Computed values

formula; case; functional; remark; result
gaseous PbH4⁻; doublet, anion of: lead tetrahydride; ωB97X-D3(BJ); the ion is at best metastable; "Hirshfeld charge on the Pb atom -0.21 e; least positive Hirshfeld charge on one H atom -0.21 e; most positive Hirshfeld charge on one H atom -0.18 e; Hirshfeld spin population on the Pb atom 0.39; lowest Hirshfeld spin population on one H atom 0.01; highest Hirshfeld spin population on one H atom 0.29"
gaseous PbO⁺; doublet, cation of: lead monoxide; ωB97X-D3(BJ); -; "Hirshfeld charge on the Pb atom 1.19 e; Hirshfeld charge on the O atom -0.19 e; Hirshfeld spin population on the Pb atom 0.03; Hirshfeld spin population on the O atom 0.97"
gaseous PbI3⁻; singlet, anion of: lead triiodide; ωB97X-D3(BJ); -; "Hirshfeld charge on the Pb atom 0.18 e; Hirshfeld charge on each I atom -0.39 e"
gaseous PbH⁻; triplet, anion of: lead monohydride; ωB97X-D3(BJ); -; "Hirshfeld charge on the Pb atom -0.77 e; Hirshfeld charge on the H atom -0.23 e; Hirshfeld spin population on the Pb atom 1.96; Hirshfeld spin population on the H atom 0.04"
gaseous Pb(OH)⁻; triplet, anion of: hydroxolead; ωB97X-D3(BJ); -; "Hirshfeld charge on the Pb atom -0.56 e; Hirshfeld charge on the hydroxo ligand -0.44 e; Hirshfeld spin population on the Pb atom 1.91; Hirshfeld spin population on the hydroxo ligand 0.09"